DFT results

According to DFT-LDA, Al16ZnSr7Si16O64 (P1) has a volume of 13.2 Å³ per atom.
At the r2SCAN+rVV10 level, Hg3CdTe4 (P-43m) shows an energy of the cheapest swap of two unlike atoms of -0.01 eV.
According to r2SCANh, Be8Cd8Ge16BiP31 (P1) has an energy of formation of -0.20 eV per atom.
According to r2SCAN+U, VSbO5 (C2/c) has a net moment of 0.00 μB per atom.